As3SbSe2Te4 (Cm) | GW (G0W0@r2SCAN) (remark: doubtful: the cell's symmetry or starting geometry may have kept it from a lower structure) | calculated energy band gap 0.43 eV
Sr$_2$Ir$_5$Ge$_4$ (#69), neutral Ir vacancy defect (site 1 of 3), relative to the pure elements, supercell of 33 atoms | DFT-PBEsol | formation energy E$_f$ 1.40 eV
Ti5Ta2Nb (Fmm2), neutral Ta-on-Nb antisite, 32-atom cell | DFT-HSE06 | N(E) within ~0.4 eV of E$_F$ 0.879 states/eV per atom
Ba$_2$AuP (#166), neutral P vacancy defect, simulation box of 28 atoms | DD-RSH-CAM | maximum local spin moment 0.014 μB
CaCuBi (#189), (10$\bar{1}$0) face, 6.2 Å thick film | DFT-PBEsol (remark: doubtful) | N(E) within ~0.2 eV of E$_F$ 0.081 states/eV per atom
PdSnS (P213) | DFT-PBEsol | polycrystalline longitudinal sound velocity 4.859 km s⁻¹ | polycrystalline transverse sound velocity 2.550 km s⁻¹ | Debye temperature from elastic wave velocities 318.2 K
MgYAl$_4$ (#164), (10$\bar{1}$0) face, 9.5 Å thick film | HSEsol (remark: doubtful) | workfunction 3.44 eV
cubic Laves phase TiCo$_2$, Cr substituting for Ti, substitution level 1/8 | DFT-PBEsol | substitution energy 1.47 eV
PtZn$_3$ (#139), (100) face, 7.5 Å thick film | DFT-r2SCAN (remark: doubtful) | workfunction 4.50 eV
Mg$_3$Zr$_2$ (#166), (0001) face, 12.9 Å thick film | DFT-PBEsol | calculated energy band gap 0.00 eV
NbPt$_{12}$Zn$_3$ (#123), neutral Pt antisite on the Zn site (site 2 of 2), relative to the pure elements, supercell of 32 atoms | r2SCAN-L (remark: doubtful: it includes the strain energy of another functional's geometry) | formation energy E$_f$ 1.55 eV
B2 HfRu (#221), (110) face, 18.1 Å thick film | rev-vdW-DF2 (remark: doubtful: it includes the strain energy of another functional's geometry) | surface energy σ 2.58 J/m2
GaAl$_5$As$_5$Sb (#6) | PBEsol0 | calculated width of the largest electronic gap close to E$_F$ 2.119 eV | calculated HOMO-LUMO gap 2.119 eV
Zn$_2$Cd$_4$S$_5$Se (#1) | SG4 | hole effective mass (harmonic mean over directions) 0.292 m_0 | ΔE$_{mix}$ vs. C222 Zn$_6$S$_5$Se and C222 Cd$_6$S$_5$Se 6.655 meV per atom
V$_2$CrCo (#123), Fe substituting for Co, substitution level 1/8 | DFT-r2SCAN (remark: doubtful) | N(E) within ~0.4 eV of E$_F$ 0.745 states/eV per atom | spin polarization near the Fermi level 62.26 % | net μ$_{spin}$ per cell 7.801 μB | maximum local spin moment 1.270 μB
Ti$_6$C$_5$, (110) slab, about 9 Å thick, with niobium in place of the outermost titanium | DFT-r2SCAN (remark: doubtful) | workfunction 3.04 eV
Zn$_2$SSe (#26), neutral Cu interstitial, relative to the pure elements, supercell of 32 atoms | DFT-PBEsol | formation energy E$_f$ 2.71 eV
InGaAsSb (P3m1), (11-20) surface, 4.3 Å film | DFT-PBEsol | EA 3.75 eV
Mn$_4$Fe$_2$PtNi$_3$ (#99), (110) face, 6.0 Å thick film | DFT-r2SCAN | magnetic moment 2.41 μ_B/atom
CoNi$_2$ (#71), (001) face, 14.7 Å thick film | DFT-PBEsol | magnetic moment 1.01 μ_B/atom
BaAu$_3$Ga$_2$ (#191), In substituting for Au, substitution level 1/18 | DFT-r2SCAN | substitution energy 0.35 eV
VNCl$_4$ (#2), Si substituting for N, substitution level 1/6 | TASK | net μ$_{spin}$ per cell 3 μB | maximum local spin moment 2.170 μB
Hf4GeC2Bi (P-6m2), (11-20) surface, 5.0 Å film | DFT-r2SCAN | N(E) within ~0.2 eV of E$_F$ 0.556 states/eV per atom
CsRbOsO$_4$ (#82), Ca substituting for Rb, substitution level 1/4 | r2SCAN+D3(BJ) | net μ$_{spin}$ per cell 1 μB | maximum local spin moment 0.115 μB